First-principles data

r2SCAN meta-GGA gives cubic Ba₂CaWO₆ a formation energy of -3.07 eV atom⁻¹.

DFT (PBEsol) predicts that lanthanum cobalt germanide (LaCo₂Ge₂) in I4/mmm has a formation energy of -0.63 eV atom⁻¹.

When Dy2O3 (Ia-3) is measured, the formation enthalpy is -1863.1 kJ/mol (298 K). DFT-LDA gives Dy2O3 in Ia-3 a formation energy of -3.93 eV atom⁻¹.

r2SCAN meta-GGA gives perovskite BiRhO₃ a formation energy of -1.07 eV atom⁻¹.

r2SCAN+rVV10 predicts that In₂AsSe in P-3m1 has a formation energy of -0.47 eV atom⁻¹.

r2SCAN+rVV10 predicts that Ta₄Si₂Te₅S₃ in P1 has a formation energy of -0.61 eV atom⁻¹.

r2SCAN meta-GGA gives NaZr₂PS₂ in P-3m1 a formation energy of -1.72 eV atom⁻¹.

r2SCAN+rVV10 gives Sr4MgSiTe2Se in P4/nmm a formation energy of -1.56 eV atom⁻¹.

HSE06 hybrid DFT predicts that YIn(BO3)2 in R-3 has a formation energy of -2.69 eV atom⁻¹.

r2SCAN meta-GGA gives CuHgZnScTe₄ in I-4 a formation energy of -0.56 eV atom⁻¹.

r2SCAN+U gives Co₃₅BO₃₆ in Pm a formation energy of -1.25 eV atom⁻¹.

r2SCAN meta-GGA predicts that SmRuGe in I4/mmm has a formation energy of -0.79 eV atom⁻¹.

r2SCAN+rVV10 predicts that CaY₁₄HfON₁₅ in Pmma has a formation energy of -2.11 eV atom⁻¹.

r2SCAN meta-GGA predicts that Ca₃ScAlSiS₈ in P2₁/m has a formation energy of -1.87 eV atom⁻¹.

r2SCAN meta-GGA predicts that intermetallic Hf₁₅Os₁₆ in Fm-3m (non-spin-polarized) has a formation energy of -0.62 eV atom⁻¹.

r2SCAN+U gives copper magnesium vanadium oxide (CuMg₃₂V₇O₄₀) in P4/m a formation energy of -2.82 eV atom⁻¹.

r2SCAN meta-GGA predicts that Th7ZrN8H8 in F-43m has a formation energy of -1.41 eV atom⁻¹.

r2SCAN+rVV10 predicts that AcTe3 in Cmcm has a formation energy of -1.25 eV atom⁻¹.

r2SCAN+rVV10 gives intermetallic OsInGaAl in Pmn2₁ a formation energy of -0.25 eV atom⁻¹.

r2SCAN meta-GGA gives intermetallic TaW in Fd-3m a formation energy of -0.07 eV atom⁻¹.

r2SCAN+rVV10 gives barium tungsten nitride (BaW₄N₅) in P4/mmm a formation energy of -0.64 eV atom⁻¹.

HSE06 hybrid DFT predicts that lithium copper iodide (Li₂CuI₃) in Cmc2₁ has a formation energy of -1.03 eV atom⁻¹.

r2SCAN meta-GGA predicts that NiGeS in Pca21 has a formation energy of -0.41 eV atom⁻¹.

r2SCAN+rVV10 gives Rb₂V₄₀Sb₁₁Se₄Br₂ in Imm2 a formation energy of -0.43 eV atom⁻¹.